{"compound": "zincblende Si0.5Ge0.5", "system": "V(Ge)-O(i) pair, an ordered alloy, charge 0, C2v symmetry", "method": "RPBE at r2SCAN's lattice", "average O–Si bond length (2 bonds of the defect O, 64-site supercell, single k-point) [angstrom]": 1.708}
{"compound": "hexagonal GaN", "system": "Fe(Ga)-Be(i) pair, charge +1, spin 2, about Cs symmetry, nucleus: Ga with 4 N at 1.92 to 1.96 Å, 2.98 Å from the atom with the most spin, mean of 2 alike", "method": "r2SCAN on HSE06 geometries", "CQ(⁶⁹Ga) [MHz]": 6.04, "Voronoi spin population of the atom [electrons]": 0.010}
{"compound": "bare monoclinic ZrO2(001)", "system": "etch step *ZrF3 + HF(g) → *ZrF3-F + H (on 1 F) (HF splitting its H-F bond; once the site has reacted with 3 HF), 1.07 nm² cell", "method": "rev-vdW-DF2//r2SCAN+rVV10", "remark": "not checked against measurements; other bonds change too; the product isn't quite the equation's; the surface is metastable, as it has a lower form", "Ea,rev [eV]": 0.42}
{"compound": "third transition state in the aqueous cleavage of the Ge-Ge bond of GeH(GeH3)(OH)-GeH3 (a cluster model of germanium) by NH2O⁻", "system": "3 further explicit waters, etchant at 1 mol/L, associative path; at this point: H transfer", "method": "B3LYP-D4/C-PCM", "Ge–Ge distance to the leaving group [angstrom]": 4.233, "magnitude of the imaginary frequency ν‡ [cm^-1]": 1394}
{"compound": "β-Ga2O3", "space_group": "C2/m", "system": "Fe on Ga's site next to Li on Ga's site, charge -2, spin 5/2, on the Ga site with 6 O at a mean 2.00 Å and the Ga site with 6 O at a mean 2.00 Å, about C1 symmetry, nucleus: Ga with 4 O at 1.79 to 1.88 Å, 3.23 Å from the atom with the most spin", "method": "DD-PBE0 on HSE06 geometries", "remark": "the isotropic part lacks core polarization", "Fermi contact term for ⁶⁹Ga [MHz]": 13.8, "axial hyperfine coupling constant b of ⁶⁹Ga (with A∥ = a + 2b) [MHz]": 1.20}
{"compound": "bare 4H-SiC(11-20)", "system": "surface Si atom (bonded to 3 C, and to S of the adsorbate; 0.1 Å below the adsorbate-free surface's top heavy atom) beside intact adsorbed EtSH, coverage 0.93 per nm²", "method": "r2SCAN on r2SCAN+rVV10 geometries", "remark": "at best metastable, as a reacted form is lower", "Bader atomic charge q(Si) in the electronic ground state [e]": 2.70, "final-state partial charge on Si from Bader analysis, including the charge of the core hole [e]": 1.77}
{"compound": "Ga-Zn-O in the amorphous phase (Ga:Zn at. ratio 2:1)", "system": "O atom (bonded to 2 Ga and 1 Zn; 3.47 Å from the defect) at an O vacancy (charge +2; the missing O was bonded to 2 Ga and 1 Zn; nearest metals Ga at 2.0 Å, Ga at 2.3 Å, Zn at 2.5 Å, Ga at 3.1 Å and Ga at 3.4 Å)", "method": "HSE06 on r2SCAN geometries", "remark": "such values missed their lab check; a learned potential made the glass; includes a lasting rearrangement of the glass", "¹⁷O NMR quadrupolar coupling parameter C_Q [MHz]": -4.59}
{"compound": "InGaZnO4 glass", "system": "one Kr atom, at one cell's bottleneck, in a ring of 3 Ga, 2 In, 1 Zn and 6 O atoms, centred 0.95 Å from the nearest atom of the undisturbed glass, closest contact Kr to Zn 2.45 Å", "method": "r2SCAN on r2SCAN+rVV10 geometries", "remark": "not checked against measurements; a learned potential made the glass; bonds of the glass change; one of the path's saddles is unconfirmed, so the barrier may be too low; a lower path may be missing", "Ea for permeation (highest transition state on the easiest route through the glass vs. the free gas) [eV]": 4.65}